Simulation summary

| compound | space group | system | theory | density of states within about 0.4 eV of the Fermi level [states/eV per atom] |
|---|---|---|---|---|
| Ta₄MoSe₁₀ | Cm | bismuth replacing tantalum (site 3 of 4), on 1 of 12 sublattice sites | r2SCAN+D3(BJ) | 0.474 |